Calculated properties

r²SCAN with HSE06 band edges gives phosphorus replacing sulfur in tetragonal indium sulphide (site 16h at 0 0.02 0.41, in the growth that favours it most) a formation energy in the +1 charge state with the Fermi level at the valence band maximum of 1.21 eV, a formation energy in the 0 charge state with the Fermi level at the valence band maximum of 1.57 eV and a formation energy in the -1 charge state with the Fermi level at the valence band maximum of 2.21 eV.
r²SCAN+rVV10 with HSE06 band edges predicts that selenium replacing arsenic in Mg<sub>2</sub>SrAs<sub>2</sub> (P-3m1, trigonal) (in the growth that favours it most) (remark: further charges may be stable) has a formation energy in the +1 charge state with the Fermi level at the valence band maximum of -0.97 eV and a formation energy in the 0 charge state with the Fermi level at the valence band maximum of 0.95 eV.
r²SCAN with HSE06 band edges gives Be on B's site in Ba6SrZr(BO3)6 (R-3) a zero-phonon line for electron capture in charge state 0 of 4.52 eV, a Franck-Condon shift d<sub>FC</sub> for capture of an electron by a center of charge 0 of 1.27 eV, a mean phonon energy E<sub>ph</sub> for capture of an electron by the 0 charge state of 64 meV, a lower bound on the Huang–Rhys factor S for electron capture in charge state 0 of 19.9, a classical barrier for nonradiative electron capture in the 0 charge state of 2.09 eV and a PL peak position for radiative electron capture by the 0 charge state of 3.25 eV.
r2SCAN gives the (001) face of Al<sub>3</sub>Co<sub>2</sub>La<sub>3</sub> (C2/m, monoclinic) (terminated by Al over La and, on the other side, terminated by La over Co) an average surface energy of 1.00 J/m² and an average tensile surface stress (τ<sub>11</sub> + τ<sub>22</sub>)/2 of 0.9 N/m.
HSE06 predicts that the gallium-lanthanum pair (Ga<sub>Hf</sub>–La<sub>Hf</sub>) in hafnium zirconate (Pc, monoclinic) (an ordered alloy) has a binding energy E<sub>b</sub> for Ga<sub>Hf</sub>′ + La<sub>Hf</sub>′ -> (Ga<sub>Hf</sub>-La<sub>Hf</sub>)′′ (> 0 is attractive) of 0.11 eV.
r²SCAN with HSE06 band edges predicts that a missing magnesium atom in magnesium imide (P6/m, hexagonal) (site 6j at 0.07 0.43 0) has a (2+/+) charge transition level above the VBM of 1.20 eV and a (2+/+) charge transition level below the CBM of 2.31 eV.
r2SCAN gives the (001) face of Ga<sub>2</sub>ZnTeS<sub>3</sub> (P1, triclinic) (terminated by half a plane of Ga over Te, from the bulk band edges) a valence band maximum below the vacuum level of 5.41 eV.
r2SCAN predicts that the (10-11) surface of SrRhTeO6 (P312) (ending in O over O and Te) has a workfunction of 5.78 eV.
r²SCAN+rVV10 gives PtTaS<sub>5</sub> (Cmcm, orthorhombic) a monolayer strain on release from the crystal of 0.0 %, a stacking period per layer in the parent crystal of 6.03 Å and a minimum interatomic separation between neighbouring layers of 3.64 Å.
r²SCAN+rVV10 gives the (100) surface of TeSe2 (C2) (ending in Se over Te, from the bulk band edges) a valence band maximum below the vacuum level of 5.16 eV.
r²SCAN with HSE06 band edges predicts that interstitial Ge in cubic antiperovskite Ca3GeO (Pm-3m) (remark: further charges may be stable) has a (-/2-) charge transition level above the VBM of 0.10 eV and a (-/2-) charge transition level below the CBM of 0.39 eV.
r2SCAN predicts that the (211) face of NiTmB<sub>4</sub> (Pbam, orthorhombic) (terminated by NiTmB4 over NiTmB4) has an E<sub>surf</sub> of 2.00 J/m².
DD-RSH-CAM predicts that interstitial S in RbSbS2 (P-1) has a (2+/0) charge transition level above the VBM of 1.03 eV, a (2+/0) charge transition level below the CBM of 2.23 eV, a (0/2-) charge transition level above the VBM of 2.20 eV and a (0/2-) charge transition level below the CBM of 1.07 eV.
r²SCAN with HSE06 band edges gives sulfur replacing oxygen in AgMoO<sub>6</sub>P (P2<sub>1</sub>/c, monoclinic) (site 4e at 0.04 0.16 0.76) a zero-phonon line for electron capture in charge state +1 of 2.23 eV, a Franck-Condon shift d<sub>FC</sub> for capture of an electron by a center of charge +1 of 0.64 eV, a mean phonon energy E<sub>ph</sub> for capture of an electron by the +1 charge state of 61 meV, a classical barrier for nonradiative electron capture in the +1 charge state of 1.00 eV, a PL peak position for radiative electron capture by the +1 charge state of 1.59 eV and an emission FWHM at 300 K for electron capture in charge state +1 of 0.51 eV.
r2SCAN gives the (10-10) surface of BaAu2 (P6/mmm) (ending in Au over Ba) a vertical relaxation of surface gold (negative towards the centre of the slab) of -0.10 Å.
r²SCAN with HSE06 band edges predicts that Tl on Pb's site in PbB4O7 (Pmn21) has a (+/0) charge transition level above the VBM of 1.09 eV, a (+/0) charge transition level below the CBM of 4.54 eV, a (0/-) charge transition level above the VBM of 1.67 eV and a (0/-) charge transition level below the CBM of 3.95 eV.
r²SCAN with HSE06 band edges predicts that tellurium replacing bismuth in half-Heusler BiPdHo (remark: 4f levels left out) has a (+/0) charge transition level above the VBM of 0.14 eV and a (+/0) charge transition level below the CBM of 0.00 eV.
r2SCAN predicts that a neutral missing antimony atom in marcasite-type ruthenium diantimonide (Sb-rich) has an E<sub>form</sub> of 3.40 eV.
r2SCAN predicts that the (10-11) face of ZrSrP<sub>2</sub> (R-3m, rhombohedral) (terminated by half a plane of Sr over P) has a vertical relaxation of surface strontium (negative towards the centre of the slab) of 0.04 Å.
r²SCAN+rVV10 gives a random alloy of Mo0.487W0.513S2 (R3m) a ⟨d<sub>NN</sub>(Mo–S)⟩ of 2.41 Å and a ⟨d<sub>NN</sub>(W–S)⟩ of 2.40 Å.
r2SCAN predicts that the (10-10) face of SnAuY (P6<sub>3</sub>mc, hexagonal) (terminated by half a plane of Y over AuSn) has a vertical relaxation of surface yttrium (negative towards the centre of the slab) of -0.56 Å.
PBE0 predicts that the carbon-zirconium pair (C<sub>O</sub>–Zr<sub>Al</sub>) in α-aluminium oxide (remark: C_O–Zr_Al(-2) is lower with its parts further apart; C_O–Zr_Al(-2) has rearranged away from the named sites; the host may rearrange around C_O–Zr_Al(-2); C_O–Zr_Al(-3) has rearranged away from the named sites; the host may rearrange around C_O–Zr_Al(-3)) has a (2-/3-) charge transition level above the VBM of 8.44 eV.
r²SCAN with HSE06 band edges gives iron replacing zinc in ilmenite-type zinc metatitanate (R-3, rhombohedral) (remark: further charges may be stable) an unpaired-spin count for q = +3 of 3, an unpaired-spin count for q = +1 of 5, an unpaired-spin count for q = 0 of 4 and an unpaired-spin count for q = -1 of 3.
r²SCAN with HSE06 band edges predicts that Al on Hf's site in HfW2O8 (P213) (remark: further charges may be stable) has an emission FWHM at 300 K for electron capture in charge state 0 of 0.81 eV.